(0001) hexagonal close-packed nickel surface, film 10.2 angstroms in thickness by DFT (PBE) → net magnetic moment 0.64 μB per atom
β-anhydrous magnesium chloride in P-3m1, 2D form, 1L by rev-vdW-DF2 → hole mass (harmonic mean over directions) 0.955 m_e
Zr3TiN2 in Amm2, (010) surface, 7.7 Å film by DFT (r2SCAN) → work function 3.34 eV
(11-20) Al2AsSb surface in R3m, film 12.7 angstroms in thickness by TPSS → ionization potential 5.00 eV
(1 1 0) PdCoFe2 surface in P4/mmm, film 7.8 angstroms in thickness by BLYP (remark: doubtful) → spin polarisation near the Fermi level -57.49 %
(1 0 0) TiLaKO4 surface in P4/nmm, film 7.6 angstroms in thickness by DFT (PBEsol) → ionization potential 4.61 eV
(0 1 0) GaBO2S surface in Ima2, film 18.0 angstroms in thickness by DFT (PBEsol) → surface energy 0.47 J/m²
(11-20) AgAu surface in P-6m2, film 10.2 angstroms in thickness by DFT (PBEsol) (remark: doubtful) → density of states within about 0.2 eV of the Fermi level 0.325 states/eV per atom
(1 1 1) pyrite-type platinum diantimonide surface, film 11.2 angstroms in thickness by DFT (PBEsol) (remark: doubtful: the cells may differ in a second way, such as a distortion that only some of them made, so their differences needn't come from the stated change) → mean distance to the nearest neighbour 2.674 Å, distance between the film's outermost nuclei 9.631 Å, shortest distance between two atoms 2.637 Å
SiGeO4 in F-43m by DFT (PBE) → computed band gap 4.28 eV
VS2 in P-3m1 by r²SCAN+D3(BJ) → formation energy -1.07 eV per atom
In3P2As in Imm2 by DFT-LDA (remark: doubtful: it includes the strain energy of another functional's geometry) → formation energy -0.20 eV per atom
Sr3Si2Sb4 in C2/c, S_Sb (next to 1 Si), substitution level 1/16 by r²SCAN+rVV10 (remark: doubtful: it includes the strain energy of another functional's geometry) → substitution energy -1.31 eV
(0 1 0) titanium(IV) oxide surface in Pnma, film 7.5 angstroms in thickness by DFT (PBEsol) → ionization potential 7.75 eV [expt.: TiO2 (phase not stated): ionisation energy 7.3 eV]
Si2COS in Cc by DFT (PBEsol) → formation energy -0.87 eV per atom
Ge3C in P3m1, neutral V_C, periodic cell with 36 atoms by DFT (PBE) → density of states within about 0.4 eV of the Fermi level 0.193 states/eV per atom